First-principles data

r2SCAN meta-GGA run on Mg1 Sr2 Zn1 (P4/mmm, #123) finished: atomic volume = 33.0 Å^3/atom
r2SCAN+rVV10 run on C10H8MnO6 (C2/c) finished: calculated band gap = 1.90 eV
r2SCAN+rVV10 run on C10H4Br2N4S4 (P21/c, #14) finished: calculated minimum vertical gap between the valence and conduction bands = 1.40 eV
r2SCAN+rVV10 run on Sn1 Te2 Y3 (Immm, #71) finished: average interband ε₂ between 800 and 2500 nm = 3.8